Calculated properties

KAlSe2 (space group I-42d) by LAK => formation energy from the elements -1.26 eV atom⁻¹
NaLaYAg (space group P4mm, #99) by r2SCAN => formation energy from the elements -0.01 eV atom⁻¹
AlIn2P3 (space group P6322) by vdW-DF3-opt2 => formation energy from the elements -0.03 eV atom⁻¹
Cs4Na4Po3Te (space group I4mm, #107) by PET-MAD-S 1.6 (machine-learned potential) => formation energy from the elements -1.15 eV atom⁻¹